With r2SCAN+rVV10, we obtain for Pt2S3 (platinum sulfide) in R-3m (calculated at 600 K) a 50% quantile of the κ_L-weighted phonon frequency distribution for a 100 nm grain size of 87 cm⁻¹ and a 90% quantile of the κ_L-weighted phonon frequency distribution for a 100 nm grain size of 139 cm⁻¹.
With DFT-r2SCAN, we obtain for PrPS4 in I41/acd (at 300 K) a 50% quantile of the κ_L-weighted phonon frequency distribution for a 100 nm grain size of 36 cm⁻¹ and a 90% quantile of the κ_L-weighted phonon frequency distribution for a 100 nm grain size of 78 cm⁻¹.